Simulation summary

Within PBE+D3(BJ), the Si(Ga) defect in InGaSeTe [No. 187] (ε_biaxial = -0.5%, strain plane (0001) in the ordered-cell basis, doping level 1/8) (remark: doubtful) is found to have a net spin moment of the cell of 0.222 μB and a largest spin moment on one atom of 0.022 μB.
Within DFT-r2SCAN, the Sn(Fe) defect in scandium bismuth iron oxide (ScBi2FeO6) [No. 146] (1 out of 4) (remark: not the ground state) is found to have a net spin moment of the cell of 14 μB and a largest spin moment on one atom of 3.714 μB.
The neutral V(Y) defect (site 1 of 2) in scandium yttrium aluminum nitride (Sc2Y3AlN6) [No. 10] (24 atoms/cell) was studied in revTPSS (remark: doubtful: the moment doesn't fit the electron count, so bands are partly filled on this k-mesh), where its net spin moment of the cell equals 2.509 μB and its largest spin moment on one atom equals 0.239 μB.
Within r2SCANh, the Cu(Zn) defect (site 3 of 4) in magnesium zinc oxide (MgZn2O3) [No. 156] (doped with 25% copper) (remark: doubtful) is found to have a net spin moment of the cell of 0.360 μB and a largest spin moment on one atom of 0.225 μB.